DFT results

formula; case; functional; remark; ΔEB(Hf 4f7/2) relative to the substrate line [eV]; Hf 4f7/2 initial-state shift vs. the substrate line [eV]; final-state contribution to the Hf 4f7/2 core-level shift relative to the substrate peak [eV]
fluorinated monoclinic HfO₂(001) surface with 7.6 bridging F atoms per nm²; "surface Hf atom (bonded to 4 O and 2 F, and to C of the adsorbate; 1.1 Å below the adsorbate-free surface's top heavy atom) beside intact adsorbed CO, adsorbed at an areal density of 0.95/nm²"; r2SCAN ΔSCF on r2SCAN+rVV10 geometries; "its lab check passed, but had no case like this; one of several forms of this termination; the surface is metastable, as it has a lower form; less sure for a transition metal in a compound"; 0.16; -0.15; 0.31